Calculated properties

| crystal | space group | system | theory | substitution energy [eV] |
|---|---|---|---|---|
| orthorhombic LaPd | Pnma | Ag atom occupying a Pd lattice site, 1/16 substitution | PET-OMat-S (machine-learned potential) | 1.09 |
| In4Al3As2Sb5 | Cm | Cd substituting for Al (next to 4 Sb), 1 in 9 | DFT-PBEsol | 0.60 |
| trigonal AuMg3 | P31m | Ag atom occupying an Au lattice site, 1/18 substitution | DFT-HSE06 | 1.18 |
| 1T-TiSe2 | P-3m1 | Ge substituting for Se, 1 in 18 | r2SCAN+rVV10 | 3.00 |